| formula | system | theory | remark | result |
|---|---|---|---|---|
| thermal atomic layer deposition of iridium on Ir(111) from sequential pulses of (MeCp)Ir(cod), O2 and CH3OH | doses: 10 Pa for 2 s then 100 Pa for 10 s then 100 Pa for 10 s, with 5 s purges, cod: 1,5-cyclooctadiene | a mean-field microkinetic model on r²SCAN+rVV10//rev-vdW-DF2 (worse than guessing on published processes) | this model missed its lab check; the model has no sink for the precursor's carbon, so any that stays limits growth; no growth of Ir, with solid C favoured; that may be false, as this functional puts deposition too far uphill | net Ir atom uptake per ALD cycle at 100 °C 0.00 atoms/nm²; net Ir atom uptake per ALD cycle at 200 °C 0.00 atoms/nm² |
| IrSi deposition on the Si-terminated (011) face of IrSi (indexed with b < a < c) by thermal ALD with successive exposures to IrCl3 and Si2H6 | doses: 10 Pa for 2 s then 100 Pa for 10 s, with 5 s purges | a mean-field microkinetic model on r²SCAN+rVV10//rev-vdW-DF2 (worse than guessing on published processes) | this model missed its lab check; growth from the precursor alone may be false; some by-products' volatility is assumed; saturation is unsure, as dense layers rebuild the surface; unlimited, CVD-like growth from an endless supply of gas, off the film's composition; the amount may depend on the film's assumed reach | net Ir atom uptake per ALD cycle at 300 °C 46 atoms/nm²; net Si atom uptake per ALD cycle at 300 °C 77 atoms/nm² |